Simulation summary

Q: What does LDA give for Re6OsIr [P-6m2]?
A: The TD-DFT reflectivity R at λ = 58.4 nm is 45.9 %, the TD-DFT reflectivity R at λ = 30.4 nm is 0.32 %, the inverse absorption coefficient α⁻¹ at 58.4 nm from time-dependent density functional theory is 3.9 nm and the inverse absorption coefficient α⁻¹ at 30.4 nm from time-dependent density functional theory is 27.6 nm.